Computed values

When CuPd2Mg [No. 225] is calculated with PBEsol, the bulk modulus is 142 GPa.